Q: What does HSE06 give for the indium–vacancy complex (In_Ga–Vac_Ga) in hexagonal gallium nitride (charge -2, spin 1/2, about Cs symmetry, nucleus: Ga with 4 N at 1.94 to 1.95 Å, 4.4 Å from the atom with the most spin, mean of 2 alike) (remark: rough, as it's sensitive to the k-mesh; the isotropic part lacks core polarization)?
A: The ⁶⁹Ga isotropic hyperfine coupling is -5.53 MHz and the Ga-69 dipolar hyperfine constant A_dip (A∥ = A_iso + 2A_dip) is 0.85 MHz.